Within SevenNet-l3i5 (machine-learned potential), a neutral Zr vacancy in HfZrO4 (Cmmm) (24-atom cell, from the pure elements) is found to have a formation energy of 15.99 eV.
Within r2SCAN, ordered Cs0.25Rb0.75AsO2 (Pm) (remark: doubtful) is found to have a CBM effective mass of 2.81 m₀.
rhombohedral SbI3 (R-3) was studied in GLLB-SC, where its calculated Eg^dir equals 3.120 eV. In the lab, it shows a band gap of 2.3 eV.
Within PBE+D3(BJ), TiPt3SSe7 (Pm) is found to have a unit cell dimension a of 6.239 Å, a unit-cell parameter b of 3.665 Å and a c-axis lattice parameter of 10.59 Å.